DFT results

[rev-vdW-DF2 on r2SCAN+rVV10 geometries] organosilicate glass (SiCOH) with one methyl group to each Si (modelled as Si22C22O33H66), reaction Si-O + H2S → Si-SH + H-O of one molecule with one Si-O bond, at one 1.63 Å bond picked for a low transition state, with the attacked Si bonded to 3 O and 1 C, and the leaving O to 2 Si at an angle of 132° to the bond (remark: the same calculation in r2SCAN+rVV10 missed its lab check on reaction energies; the glass is a bond-switching model): overall reaction energy from the free gas molecule and guest-free glass to the product (negative if downhill) = 0.60 eV
[r2SCAN+rVV10//rev-vdW-DF2] reaction Al(CH3CH(CH2)CH3)2* → Al(CH3CH(CH2)CH3)* + CH3CH(CH2)CH3* on Al/Cu-terminated θ-CuAl2(101) (remark: this method puts whole depositions too far uphill): ΔE of reaction with adsorbates at infinite separation = -0.21 eV
[rev-vdW-DF2 on r2SCAN+rVV10 geometries] HfAl2O5 in the amorphous state, reaction Hf-O + HCl → Hf-Cl + H-O of one molecule with one Hf-O bond, for one 2.3 Å bond chosen for a low-energy transition state, attacked Hf bonded to 7 O, leaving O bonded to 2 Al and 1 Hf at 99° and 128° to that bond (remark: the same calculation in r2SCAN+rVV10 missed its lab check on reaction energies; a learned potential made the glass; other bonds change too; the search is unsure in glasses with a metal; the molecule falls apart with no barrier; the attacked bond doesn't fully break; includes a lasting rearrangement of the glass): overall reaction energy from the free gas molecule and guest-free glass to the product (negative if downhill) = -0.28 eV
[RPBE//r2SCAN+rVV10] OH-terminated α-cristobalite SiO2(101) with 4.9 OH nm⁻² as single silanols, reaction Sn-O-H* + InMe3 → Sn-O-InMe2* + CH4 (next cycle's ligand exchange; following O-H* + SnCl4 → O-SnCl3* + HCl and then O-SnCl3* + H2O → O-SnCl2(OH)* + HCl and then O-SnCl2(OH)* + H2O → O-SnCl(OH)2* + HCl and then O-SnCl(OH)2* + H2O → O-Sn(OH)3* + HCl; the grafted Sn is bonded to one O and one OH of the surface), 1.63 nm² surface cell (remark: not checked against measurements; other bonds change too; the starting surface has a lower form): net energy change from isolated reactants to isolated products = -1.16 eV, E(adsorbed products before desorption) − E(separated reactants) = -1.04 eV, energy of desorption of the volatile reaction product = -0.12 eV
[r2SCAN+rVV10] hydroxylated anatase TiO2(001) with 4.7×10¹⁴ cm⁻² terminal OH groups, reaction O-H* + O-Ti(OH)3* → (O)2Ti(OH)2* + H2O (condensation; following O-H* + TiCl4 → O-TiCl3* + HCl and then O-TiCl3* + H2O → O-TiCl2(OH)* + HCl and then O-TiCl2(OH)* + H2O → O-TiCl(OH)2* + HCl and then O-TiCl(OH)2* + H2O → O-Ti(OH)3* + HCl; the grafted Ti is bonded to two O of the surface), surface cell area 1.28 nm² (remark: not checked against measurements): reaction energy to the separated products = 1.94 eV, reaction energy to the separated products at the best site found = 0.65 eV, surface reaction energy excluding product desorption = 0.33 eV, desorption energy of the volatile product = 1.61 eV
[r2SCAN+rVV10//rev-vdW-DF2] reaction Rh(C2H4)2(acac)* + O* → Rh(CH3C(O)CHC(CH2)O)(C2H4)2* + OH* on Rh(100), acac: acetylacetonate (remark: this method puts whole depositions too far uphill): ΔE of reaction with adsorbates at infinite separation = -0.57 eV
[RPBE//r2SCAN+rVV10] InF3(01-12), ligand transfer F* + AlCl(CH3)2 → CH3* + AlFCl(CH3), which hands CH3 to a top In atom (originally bonded to 6 F; already with 2 CH3 in place of as many F), 1.17 nm² cell (remark: not checked against measurements; other bonds change too): energy of reaction between the separated reactants and the separated products = -1.06 eV, energy of reaction from the isolated reactants to the adsorbed products, without desorption = -2.49 eV, energy to desorb the gaseous product = 1.43 eV
[optB88-vdW//rev-vdW-DF2] reaction Ni(iPr-amd)2* → Ni(iPr-amd)* + iPr-amd* on Ni/Si-terminated NiSi(010) (axes b < a < c), iPr-amd: N,N'-diisopropylacetamidinate (remark: this method puts whole depositions too far uphill; the surface itself rearranges): ΔE of reaction with adsorbates at infinite separation = -2.57 eV
[rev-vdW-DF2] the reaction HI* + O* → OH* + I* on Si-terminated ZrSi2(021) (axes c < a < b) (remark: not checked against measurements): ΔE of reaction with adsorbates at infinite separation = -1.35 eV
[r2SCAN+rVV10//rev-vdW-DF2] reaction Hf(CH3)2Cp2* → Hf(cyclo[CCHCHCHCH])(CH3)2(Cp)* + H* on Hf/N-terminated HfN(100) (remark: this method puts whole depositions too far uphill; an adsorbed state has a lower form, perhaps behind a barrier): ΔE of reaction with adsorbates at infinite separation = -2.30 eV
[RPBE//r2SCAN+rVV10] (100)-oriented Si0.5Ge0.5 with a 2×1 surface whose dimer atoms each carry one F, etch step (*Ge)(*Si)(*SiF)GeF + F2(g) → (*Ge)(*SiF)GeF2 + *SiF (F2 breaking the Ge-Si back bond), reacting Ge (pre-reaction bonds Ge–F 1.75, Ge–Si 2.40/2.47, Ge–Ge 2.44 Å), 2.40 Å bond broken, 1.22 nm² slab cell (remark: not checked against measurements; one random arrangement of the alloy): ΔE (separated reactants → product) = -5.50 eV
[rev-vdW-DF2] the reaction CH3I* → CH3* + I* on Al-terminated NiAl(100) (remark: not checked against measurements): ΔE of reaction with adsorbates at infinite separation = -2.38 eV
[rev-vdW-DF2] decomposition of SiF2* into SiF* and F* over Si/Ti-terminated TiSi2(131) in the C54 phase (lattice constants ordered a < b < c) (remark: not checked against measurements): ΔE of reaction with adsorbates at infinite separation = -0.36 eV
[r2SCAN+rVV10//rev-vdW-DF2] step with initial state CN* and final state C* + N* on Pt (111) (remark: not checked against measurements): ΔE of reaction with adsorbates at infinite separation = -0.35 eV
[r2SCAN+rVV10] amorphous GeSe2, reaction Ge-Se + H2O → Ge-OH + H-Se of one molecule with one Ge-Se bond, lowest found in a search over such bonds (remark: this method missed its lab check on reaction energies; a learned potential made the glass): overall reaction energy from the free gas molecule and guest-free glass to the product (negative if downhill) = -0.27 eV
[rev-vdW-DF2 on r2SCAN+rVV10 geometries] La2Hf2O7 in the amorphous state, reaction La-O + NH3 → La-NH2 + H-O of one molecule with one La-O bond, single La–O bond (2.41 Å) chosen for low TS and product energies, attacked La with 6 O neighbours, leaving O with 1 Hf and 2 La neighbours at angles of 86° and 117° to the bond (remark: the same calculation in r2SCAN+rVV10 missed its lab check on reaction energies; a learned potential made the glass; other bonds change too; the search is unsure in glasses with a metal; the energy may include a settling of the glass): overall reaction energy from the free gas molecule and guest-free glass to the product (negative if downhill) = 0.09 eV
[rev-vdW-DF2] the reaction Si3H8* → SiH3SiH2SiH2* + H* on Si-terminated Mo3Si(110) precovered with 3.7 PF3 per nm², 1.35 nm² cell (remark: not checked against measurements; the layer rearranges into a higher form than its reference, and a lower one may exist): ΔE of reaction with adsorbates at infinite separation = -0.25 eV
[rev-vdW-DF2 on r2SCAN+rVV10 geometries] amorphous SiOCN with 11 at.% H (Si40O40N18C10H14 model), reaction Si-C + HCl → Si-Cl + H-C of one molecule with one Si-C bond, one representative site: d(Si–C) = 2.02 Å, attacked Si neighbors 2 O + 2 C, leaving C neighbors 4 Si, ∠Si–C–Si = 100°, 110°, 122° from this bond (remark: the same calculation in r2SCAN+rVV10 missed its lab check on reaction energies; the glass is a bond-switching model; other bonds change too): overall reaction energy from the free gas molecule and guest-free glass to the product (negative if downhill) = -0.70 eV
[r2SCAN+rVV10//rev-vdW-DF2] reaction Zr(CH3)2Cp2* → Zr(CH3)2(Cp)* + (Cp)* on Al-terminated D023-ZrAl3(110) (remark: this method puts whole depositions too far uphill): ΔE of reaction with adsorbates at infinite separation = -0.76 eV
[r2SCAN+rVV10] a-Si:H with 10 at.% H (H12Si108 model), reaction Si-Si + CH3OH → Si-OCH3 + H-Si of one molecule with one Si-Si bond, representative site, Si–Si bond 2.29 Å, attacked Si bound to 2 H and 2 Si, leaving Si bound to 4 Si at 101°, 103° and 132° to the bond (remark: this method missed its lab check on reaction energies; a learned potential made the glass; other bonds change too; some cells of the glass have a lower form; the attacked bond doesn't fully break): overall reaction energy from the free gas molecule and guest-free glass to the product (negative if downhill) = 1.75 eV
[r2SCAN+rVV10//rev-vdW-DF2] reaction CH3C* → CH3* + C* on Al/Cu-terminated η2-CuAl(001) (axes b < c < a) (remark: not checked against measurements): ΔE of reaction with adsorbates at infinite separation = 0.41 eV
[rev-vdW-DF2] the reaction CH3CHCHC(CH3)O* → CH3CCHC(CH3)O* + H* on Co/Si-terminated CoSi2(110) (remark: not checked against measurements): ΔE of reaction with adsorbates at infinite separation = 0.15 eV
[r2SCAN+rVV10] amorphous SiBCN with 8 at.% H (Si28B24N54C8H10 model), reaction B-N + CH3OH → B-OCH3 + H-N of one molecule with one B-N bond, one site selected for a low-lying product, d(B–N) = 1.47 Å, ∠B–N–B = 96° and 118° involving this bond, attacked B with 3 N neighbors, leaving N with 3 B (remark: this method missed its lab check on reaction energies; the glass is a bond-switching model; this glass's gap and easiest reactions may be those of defects; the molecule splits at another bond first; the attacked bond doesn't fully break): overall reaction energy from the free gas molecule and guest-free glass to the product (negative if downhill) = -2.59 eV
[r2SCAN+rVV10] Ru(10-10) with 1.1×10¹⁴ cm⁻² Cl adsorbed on the terrace, etch step *RuOCl2 + *Cl → RuOCl3(g) (the Ru is an adatom, and takes Cl from the terrace), surface unit cell of 0.92 nm² (remark: not checked against measurements; its electronic state is in doubt; r2SCAN+rVV10's magnetism here may be an artefact): reaction energy excluding product desorption = 0.42 eV
[r2SCAN+rVV10] otherwise clean 2×1-reconstructed Si(001) surface, reaction AlCl2* → AlCl* + Cl* (decomposition of an adsorbed fragment; the group's Cl moves to a surface Si atom that is three or more bonds from its site) at neighbouring atoms of two dimers in one row (Si-AlCl2 and Si-Cl), 2.36 nm² surface cell (remark: not checked against measurements; the surface rearranged as it relaxed): ΔE_rxn (product minus reactant energy) = 0.04 eV, reaction energy (to the product, at the best site found) = -0.39 eV
[RPBE//rev-vdW-DF2] the reaction H2O* + Cl* → HCl* + OH* on Ir(111) precovered with 7.8 Cl per nm², 1.03 nm² cell (remark: not checked against measurements; the layer rearranges into a higher form than its reference, and a lower one may exist; the search may have missed a lower arrangement of the layer): ΔE of reaction with adsorbates at infinite separation = 0.63 eV
[r2SCAN+rVV10] Al2SiO5 in the amorphous state, reaction Al-O + NH3 → Al-NH2 + H-O of one molecule with one Al-O bond, lowest identified by screening such bonds (remark: this method missed its lab check on reaction energies; a learned potential made the glass; the search is unsure in glasses with a metal; the attacked bond doesn't fully break): overall reaction energy from the free gas molecule and guest-free glass to the product (negative if downhill) = -1.21 eV
[RPBE//rev-vdW-DF2] reaction Mo(N(CH3)2)3(NH3)* → Mo(HN(CH3)2)(N(CH3)2)2(NH2)* on Mo/N-terminated β-Mo2N(001) (remark: this method puts whole depositions too far uphill): ΔE of reaction with adsorbates at infinite separation = -0.85 eV
[RPBE//rev-vdW-DF2] surface step SiH4* → SiH3* + H* on the Ni termination of δ-Ni2Si(100) (cell axes b < a < c) covered beforehand with 2.9 PF3 per nm², 1.05 nm² surface supercell (remark: not checked against measurements; the layer rearranges into a higher form than its reference, and a lower one may exist): ΔE of reaction with adsorbates at infinite separation = -0.23 eV
[r2SCAN+rVV10] Ge(110) with a single hydrogen atom chemisorbed on each first-layer germanium atom, etch step (*Ge)(*GeH)GeI2 + HI(g) → (*Ge)GeI3 + *GeH2 (HI breaking the Ge-Ge chain bond; once the site has reacted with 1 HI), 1.36 nm² supercell (remark: not checked against measurements; other bonds change too): ΔE (separated reactants → product) = -1.49 eV
[RPBE//rev-vdW-DF2] decomposition of adsorbed AlH(CH3)Cl to adsorbed AlHCl and adsorbed CH3 on Al/Ru-terminated RuAl(110) (remark: this method puts whole depositions too far uphill): ΔE of reaction with adsorbates at infinite separation = -0.02 eV
[r2SCAN+rVV10//rev-vdW-DF2] cleavage of the N,N'-dimethylacetamidinate ligand from CoO(Me-amd) adsorbed on Co(0001) (both fragments remaining adsorbed), Me-amd: N,N'-dimethylacetamidinate (remark: this method puts whole depositions too far uphill): ΔE of reaction with adsorbates at infinite separation = 0.31 eV